First-principles data

With r2SCAN meta-GGA, we obtain for a Ga vacancy near the interface of SiO2 on the polar faces of Al0.25Ga0.75N (5.8 Å into the Al0.25Ga0.75N from interface 1, the metal face, (0001), of Al0.25Ga0.75N against SiO2, at a site bonded to 4 N) (remark: one site in one model; shallow levels aren't counted; the defect moves or rebonds away from this site; a broken-symmetry spin state) a stable charge with the Fermi level at the VBM of Al0.25Ga0.75N of 3 e and a stable charge with the Fermi level at the CBM of Al0.25Ga0.75N of -3 e.